{"formula": "Cu4Zr6LuY", "sg": "#107", "xc": "HSE", "atomic volume [A^3/atom]": 20.5}
{"formula": "FePt6Ni", "sg": "P4/mmm", "case": "+4.5% biaxial strain in the (001) plane", "xc": "MACE-MPA-0 (machine-learned potential)", "atomic volume [A^3/atom]": 15.2}
{"formula": "ordered CdS0.25Se0.75", "sg": "#25", "xc": "LDA", "remark": "doubtful: it includes the strain energy of another functional's geometry", "heat of formation [eV per atom]": -0.55}
{"formula": "SnIn2PbO6", "sg": "#148", "case": "at 1.5 gigapascals", "xc": "r²SCAN", "average electron effective mass [m₀]": 0.30}
{"formula": "Pd4CaO8", "sg": "#166", "case": "+3% equibiaxial strain in (0001)", "xc": "GGA-PBEsol", "atomic volume [A^3/atom]": 14.2}
{"formula": "NiMnKF6", "sg": "#74", "xc": "r²SCAN", "maximum local spin moment [μB]": 3.780}
{"formula": "PCl5", "sg": "#14", "xc": "optB88-vdW", "remark": "doubtful: it includes the strain energy of another functional's geometry", "heat of formation [eV per atom]": -0.72, "measured": "PCl5 (P4/n): formation enthalpy -445.5 kJ/mol, or -0.7695 eV/atom"}
{"formula": "W2MoS4Se2", "sg": "#164", "xc": "HSE", "remark": "doubtful: it includes the strain energy of another functional's geometry", "heat of formation [eV per atom]": -0.45}
{"formula": "ordered Hg0.2Zn0.8S0.4Te0.6", "sg": "#160", "case": "-0.5% equibiaxial strain in (0001)", "xc": "BEEF-vdW", "atomic volume [A^3/atom]": 27.4}
{"formula": "rock-salt CdO", "case": "[001] axis strained by -4.5%, remaining dimensions unchanged", "xc": "HSE", "calculated minimum direct band gap [eV]": 2.448, "strain energy Es [meV atom⁻¹]": 22.21, "uniaxial normal stress (compression negative) [GPa]": -12.80, "measured": "unstrained CdO (Fm-3m): smallest direct gap 2.2 eV"}
{"formula": "β-O", "sg": "#166", "xc": "LDA", "atomic volume [A^3/atom]": 14.3}
{"formula": "VZr4C4", "sg": "#87", "xc": "GGA-PBEsol", "heat of formation [eV per atom]": -0.74}
{"formula": "9R-BaRuO3", "sg": "R-3m", "case": "-0.75% uniaxial strain along [1-100]", "xc": "r²SCAN", "DOS near EF (about ±0.4 eV) [states/eV per atom]": 0.588, "strain energy Es [meV atom⁻¹]": 0.425, "uniaxial normal stress (compression negative) [GPa]": -1.104}
{"formula": "Mo3V2", "sg": "#166", "xc": "HSE03", "calculated electronic band gap [eV]": 0.00}
{"formula": "WGe2", "sg": "#139", "xc": "GGA-PBEsol", "DOS near EF (about ±0.2 eV) [states/eV per atom]": 0.285, "average Fermi velocity [10⁵ m/s]": 4.626}
{"formula": "PdAu3", "sg": "#139", "case": "fixed Au3Cu cell", "xc": "SevenNet-0 (machine-learned potential)", "bulk modulus B [GPa]": 187}
{"formula": "Co3MoSi2", "sg": "#123", "case": "fixed MoRu3Si2 cell", "xc": "SevenNet-l3i5 (machine-learned potential)", "G_VRH [GPa]": 17.09, "E_Hill [GPa]": 46.95, "stiffness matrix element C11 [GPa]": 63.30, "stiffness matrix element C12 [GPa]": 61.34, "stiffness matrix element C13 [GPa]": 55.38, "stiffness matrix element C33 [GPa]": 93.71}
{"formula": "Mo8Cu", "sg": "#139", "xc": "PET-OMat-S (machine-learned potential)", "remark": "without LO-TO splitting", "top zone-centre optical mode [cm⁻¹]": 241}
{"formula": "Ga2TeSe4", "sg": "#87", "xc": "HSE", "unit cell dimension a [Å]": 7.672, "lattice constant c [Å]": 6.448, "ρ [g/cc]": 5.101, "⟨dNN⟩ [Å]": 2.486, "minimum first-shell distance around Ga [Å]": 2.431, "maximum first-shell bond length around gallium [Å]": 2.431}
{"formula": "MgCa5Te5S", "sg": "#8", "case": "+0.75% equibiaxial strain in (100)", "xc": "GGA-PBEsol", "directional harmonic mean hole mass ⟨1/mh*⟩⁻¹ [m₀]": 0.366, "strain energy Es [meV atom⁻¹]": 0.677, "average in-plane stress (tensile positive) [GPa]": 0.560}
{"formula": "Nb3GaN", "sg": "Cmcm", "case": "+0.8% biaxial strain in the (001) plane", "xc": "r²SCAN", "unit cell dimension a [Å]": 3.327, "unit-cell edge length b [Å]": 10.65, "lattice constant c [Å]": 8.280, "ρ [g/cc]": 8.210, "⟨dNN⟩ [Å]": 2.274, "minimum first-shell distance around Nb [Å]": 2.132}
{"formula": "CsKP3", "sg": "Fmmm", "xc": "r²SCAN", "calculated minimum direct band gap [eV]": 1.004}
{"formula": "Al3CuP2S2", "sg": "#115", "case": "fixed CuAl3P2Se2 cell", "xc": "HSE", "stiffness matrix element C33 [GPa]": 88.27, "stiffness matrix element C44 [GPa]": 48.78, "polycrystalline Poisson's ratio ν (Hill average)": 0.215, "longitudinal wave speed cL in a polycrystal [km s⁻¹]": 6.491, "transverse acoustic velocity vT in polycrystalline form [km s⁻¹]": 3.909, "Debye temperature from elastic wave velocities [K]": 465.0}
{"formula": "TaSb", "sg": "P213", "xc": "WC", "DOS near EF (about ±0.2 eV) [states/eV per atom]": 0.727}
{"formula": "CaZn7O12", "sg": "Im-3", "xc": "WC", "remark": "doubtful: it includes the strain energy of another functional's geometry", "heat of formation [eV per atom]": -0.99}
{"formula": "TiWS2Se2", "sg": "P-3m1", "xc": "r2SCAN+D3(BJ)", "DOS near EF (about ±0.4 eV) [states/eV per atom]": 0.247}
{"formula": "VTa2HfC3", "sg": "#160", "xc": "OFR2", "DOS near EF (about ±0.2 eV) [states/eV per atom]": 0.736}
{"formula": "PdCoSn", "sg": "P4/nmm", "xc": "GGA-PBEsol", "heat of formation [eV per atom]": -0.15}
{"formula": "CoTa2", "sg": "#140", "xc": "LAK", "remark": "doubtful: the average over energy may be far from the value at the Fermi level itself, and can even change the other way", "DOS near EF (about ±0.2 eV) [states/eV per atom]": 0.869}
{"formula": "ZnAgSr", "sg": "#189", "xc": "r²SCAN", "calculated electronic band gap [eV]": 0.00}
{"formula": "Mn2Pt3Co4", "sg": "#12", "case": "-1.2% equibiaxial strain in (001)", "xc": "GGA-PBEsol", "maximum first-shell bond length around platinum [Å]": 2.708, "out-of-plane strain normal to (001) [%]": 1.234}
{"formula": "W3Si5C8", "sg": "#156", "xc": "r²SCAN", "heat of formation [eV per atom]": 0.12}